First-principles data

Task: estimate the HSE06 on r²SCAN geometries result for an O atom (bonded to 3 In and 1 Ga; 2.61 Å from the defect) at an O vacancy holding one H (charge +1; as H on metal; the missing O was bonded to 1 In and 3 Zn; nearest metals Zn at 1.9 Å, Zn at 2.0 Å, In at 2.0 Å, Zn at 2.8 Å and Zn at 3.3 Å) in a-InGaZnO₄ (remark: such values missed their lab check; a learned potential made the glass; includes a lasting rearrangement of the glass).
Answer: quadrupole coupling C_Q of ¹⁷O -2.78 MHz